OH-terminated a-MoO₃ (4.1 OH/nm²) as a model for molybdenum native oxide, reaction pyridine → C5H5N(H)* (in which the surface's O-H bond parts, with what it took from the surface in brackets), 1.46 nm² cell / HSE06-D3(BJ)//r2SCAN+rVV10 (remark: not checked against measurements; one patch of a glass that a learned potential made; other bonds change too) / E(adsorbed products) − E(separated reactants): -1.76 eV